| compound | system | functional | remark | isotropic ¹¹⁵In HFCC [MHz] | ¹¹⁵In A-tensor principal value (smallest by absolute value) [MHz] | principal ¹¹⁵In hyperfine coupling constant of intermediate magnitude [MHz] | principal value of A(¹¹⁵In) with the largest magnitude [MHz] |
|---|---|---|---|---|---|---|---|
| low-density amorphous structure of InGaZnO₄ at 4.75 grams per cubic centimetre | In atom (neighbours O at 2.12, 2.12 and 2.13 Å; nearest metal In at 3.25 Å; 2.36 Å from the defect) with the most spin in its sphere at an O vacancy (charge +1; the missing O was bonded to 3 In and 1 Ga; nearest metals In at 2.3 Å, Ga at 2.3 Å, In at 2.4 Å, In at 2.5 Å and In at 3.6 Å) | r2SCAN | not checked against measurements; a learned potential made the glass; this method's Ga and In couplings were 30 to 70% too small in two measured radicals; the isotropic part lacks core polarization; this form is never the stable one in HSE06 | 2397 | 2323 | 2325 | 2543 |